Simulation summary

Calculations on Ga3P2Sb (space group Cm, #8) with r2SCAN meta-GGA yield a cell volume per atom of 23 Å^3/atom.